Task: estimate the HSE result for Sb at the Ni position (Sb(Ni)) in C4 N6 Ni1 in P4₂/mnm, #136 (1 in 4).
Answer: computed widest DOS gap near the Fermi level EF 3.114 eV, computed highest occupied to lowest unoccupied eigenvalue gap 0.000 eV, total magnetization of the cell 5 Bohr magnetons and largest local magnetic moment (spin contribution) 1.709 Bohr magnetons

Task: estimate the r2SCAN+D3(BJ) result for a 2D form of S3 Ta1 Te1 W1 in Cm, #8 (1 layer) (remark: doubtful).
Answer: work function 5.75 eV

Task: estimate the LDA result for the Au1 Pd8 Sn2 (001) surface in C2/m, #12 (12.1 Å film).
Answer: computed bandgap 0.00 eV

Task: estimate the MACE-MPA-0 (machine-learned potential) result for the Co1 Mo4 Ta5 (110) surface in P4/mmm, #123 (9.0 Å film).
Answer: surface energy 2.61 J/m^2